{"compound": "1T-hafnium(IV) sulfide", "system": "Ag_{Hf}", "method": "DD-RSH-CAM", "remark": "a lower state may be missing", "300 K emission peak width (FWHM) for capture of a CBM electron by the -1 charge state [eV]": 0.39}